Calculated properties

Compound; Symmetry; System; Functional; Remark; Magnetic moment [μ_B/atom]
Ca₂MnI₆; P3̄1m; -; HSEsol; -; 0.6
NiPSe₃; C2/m; two-dimensional crystal, 2L; HSE06 hybrid DFT; not the ground state; 0.4
Mn₄Co₅Pd; P4/mmm; -; r2SCAN meta-GGA; -; 2.0
Co₃Al₄; R3m; -; HSE06 hybrid DFT; -; 0.7
Rb₂NiBr₅ (1 0 0) surface; I4mm; t_film = 11.1 Å; HSE06 hybrid DFT; -; 0.1
Sc₅RhIn₄ (1 1 0) surface; P4/mmm; t_film = 8.9 Å; r2SCAN meta-GGA; doubtful; 0.0
KIrF₆; R3̄m; -; r2SCAN+SOC; -; 0.2
NiPd2Fe; P4/mmm; -; DFT (PBEsol); -; 1.1